DFT results

Calculations on MnCo3 [R-3m, no. 166] (-1.5% biaxial strain in the (0001) plane) with DFT (PBE) yield a calculated E_gap of 0.00 eV. With SevenNet-0 (machine-learned potential), we obtain for IrPtSi2 [Pmn2_1, no. 31] a K_0 of 164 GPa. With DFT (PBEsol), we obtain for a two-dimensional (2D) nanosheet of HfSnS2Se2 (-1.6% biaxial strain in its plane) a ⟨d_NN⟩ of 2.586 angstrom, a thickness between the outermost atoms of 3.279 angstrom, a shortest bond length from Hf to its first coordination sphere of 2.526 angstrom and a first-shell Hf bond distance (max.) of 2.695 angstrom. Calculations on Ba3ZrTi2O9 [Pmm2] (+3.6% biaxial strain in the (001) plane) with GLLB-SC (remark: doubtful) yield a harmonic mean of the directional hole effective masses of 1.547 mₑ. With DFT-LDA, we obtain for Y4AsO4Cl [P2/m, no. 10] (-1% uniaxial strain along [010]) a harmonic mean of the directional hole effective masses of 0.623 mₑ, an E_strain of 0.797 meV per atom and an axial stress under uniaxial loading (tensile positive) of -1.584 GPa. With r2SCAN meta-GGA, we obtain for NaAsNCl [R3m] an a-axis lattice constant of 3.308 angstrom, a lattice parameter c of 20.22 angstrom, a mass density of 3.832 g/cm3 and a ⟨d_NN⟩ of 2.363 angstrom. Calculations on TaNbAl6 [P4/mmm] (+1% biaxial strain in the (001) plane, other dimensions held) with WC yield a mean density of states in a window of roughly ±0.2 eV centred on E_F of 0.135 states/eV per atom. Calculations on HfZrNi2Si4 [Pm, no. 6] (-0.75% biaxial strain in the (001) plane) with DFT (PBEsol) yield an a-axis lattice constant of 5.110 angstrom, a unit-cell parameter b of 3.815 angstrom, a lattice parameter c of 5.673 angstrom, a mass density of 7.499 g/cm3, a ⟨d_NN⟩ of 2.433 angstrom and a shortest bond length from Si to its first coordination sphere of 2.341 angstrom. Calculations on Ba2SrTi3O9 [Pmm2] with DFT (PBE) yield a cell volume per atom of 13.1 A^3/atom. With PBE+D3(BJ), we obtain for MoReS4 [P-6m2, no. 187] a mean density of states in a window of roughly ±0.2 eV centred on E_F of 0.570 states/eV per atom. With MACE-MPA-0 (machine-learned potential), we obtain for ordered GeS0.5Se0.5 [R-3m, no. 166] a K_0 of 65 GPa. With DFT (PBE), we obtain for HfVN2 [Pmmm] (-1.5% biaxial strain in the (001) plane) a cell volume per atom of 10.4 A^3/atom. With RPBE, we obtain for wurtzite BP [P63mc] a harmonic mean of the directional hole effective masses of 0.362 mₑ. With DFT (PBEsol), we obtain for hafnium disilicide [Immm, no. 71] a mean density of states in a window of roughly ±0.2 eV centred on E_F of 0.554 states/eV per atom, a ⟨v_F⟩ of 5.836 10⁵ m/s, a G_Hill of 79.61 GPa, a modulus of elasticity (Hill average) of 201.5 GPa, an E − E(Fddd) of 178.8 meV per atom and a Poisson's ratio (Hill) of 0.265. Calculations on Ti3Co3Ge2Si [P-6, no. 174] (+2% biaxial strain in the (0001) plane, other dimensions held) with SevenNet-0 (machine-learned potential) yield an E_strain of 10.99 meV per atom and an avg. in-plane stress (+ = tension) of 6.222 GPa. Calculations on silica [P6_222, no. 180] (+1% uniaxial strain along [1-100]) with r2SCAN meta-GGA yield a mean transverse normal strain of -0.326 %. With PET-OMat-S (machine-learned potential), we obtain for Ga2TeS [R-3m] a C11 of 66.58 GPa, a C12 of 42.31 GPa, a C13 of 44.12 GPa, a C33 of 68.12 GPa and a C44 of 10.43 GPa. With DFT (PBEsol), we obtain for Zr2GeSiO8 [P3, no. 143] (+1.5% uniaxial strain along [11-20]) a cell volume per atom of 24.1 A^3/atom. Calculations on ordered Hg0.5Zn0.5Te [P3m1, no. 156] with PBEsol+D3(BJ) (remark: doubtful: it includes the strain energy of another functional's geometry) yield an enthalpy of formation of -0.13 eV atom⁻¹. With DFT (PBEsol), we obtain for ordered Ge0.25Si0.75 [R3m, no. 160] (+2.4% uniaxial strain along [0001]) (remark: doubtful: the gap is so narrow that the bands may be inverted) a harmonic mean of the directional hole effective masses of 0.197 mₑ. Calculations on spinel CdIn2O4 [Fd-3m] with DFT (PBE) yield a K_0 of 127 GPa. Calculations on PbBeS2 [P3m1, no. 156] with rev-vdW-DF2 yield a calculated E_g^dir of 0.839 eV. With PET-OMat-S (machine-learned potential), we obtain for Co3PdSi4 [R3, no. 146] (+2% biaxial strain in the (10-10) plane) a cell volume per atom of 12.0 A^3/atom. Calculations on LiCaInF6 [P-31c, no. 163] with PET-MAD-S 1.6 (machine-learned potential) yield a C44 of 44.29 GPa, a Poisson's ratio (Hill) of 0.302, a polycrystalline longitudinal sound velocity of 5.096 km s⁻¹, a transverse acoustic velocity v_T in polycrystalline form of 2.714 km s⁻¹ and a Debye temperature from elastic constants of 381.7 K.